DFT results

F9NaO3Rb4TiW in Pm | r²SCAN | formation energy from the elements: -3.06 eV per atom
MgNPTh in P4/nmm | HSE06 | formation energy from the elements: -1.41 eV per atom
Cs2S in P63/mmc | HSE06+D3 | formation energy from the elements: -1.04 eV per atom; vs measured: Cs2S (Pnma): formation enthalpy = -339 kJ/mol (298 K)
SiZr in P213 | r²SCAN | formation energy from the elements: -0.48 eV per atom; vs measured: SiZr (phase not stated): formation enthalpy = -154.81 kJ/mol, or -0.80224 eV/atom (298 K)
AgCs2F6Y in Fm-3m | r2SCAN+rVV10 | formation energy from the elements: -3.26 eV per atom
Mg6PdHf5Br36 in P321 | HSEsol | formation energy from the elements: -1.48 eV per atom
Zr4SiC2 in Cmcm | r²SCAN | formation energy from the elements: -0.89 eV per atom
CaGe3Pr in Cmcm | r²SCAN | formation energy from the elements: -0.70 eV per atom
Cs2Na in P42/mnm | r²SCAN | formation energy from the elements: 0.08 eV per atom
Mo5N9Ta in Cm | r²SCAN | formation energy from the elements: -0.66 eV per atom
LiMg23MnMo7N32 in Cm | r2SCANh | formation energy from the elements: -0.91 eV per atom
Cu2GeSe4Zn in I-4 | r2SCAN+rVV10 | formation energy from the elements: -0.42 eV per atom
AuHf in P4/nmm | r²SCAN | formation energy from the elements: -0.58 eV per atom
AgAs4Ca2Zn3 in P-3m1 | r²SCAN | formation energy from the elements: -0.69 eV per atom
MgZn5Ti12O30 in Pm | r²SCAN | formation energy from the elements: -2.96 eV per atom
KO3Os in Cmmm | r²SCAN | formation energy from the elements: -1.45 eV per atom
AlBO5Zn2 in Pbam | r²SCAN | formation energy from the elements: -2.36 eV per atom
As4Ba3In2 in C2/c | r2SCAN+rVV10 | formation energy from the elements: -1.08 eV per atom
AgCuGeO4Zn in I-4 | r2SCAN+rVV10 | formation energy from the elements: -1.16 eV per atom
La32RuBi15Sb15Te in Pm-3m | r2SCAN+rVV10 | formation energy from the elements: -1.37 eV per atom
Au2CsLuSb2 in P63/mmc | PBEsol | formation energy from the elements: -0.65 eV per atom
AlF4Gd2Li2NaO8Si2 in Ibca | HSE06 | formation energy from the elements: -3.20 eV per atom
BaAl2O4 in P-31m | r²SCAN | formation energy from the elements: -3.32 eV per atom; vs measured: BaAl2O4 (P63): formation enthalpy = -2327.6 kJ/mol, or -3.4462 eV/atom (298 K)
LaMn3Fe4O12 in Im-3 | r2SCAN+U | formation energy from the elements: -2.11 eV per atom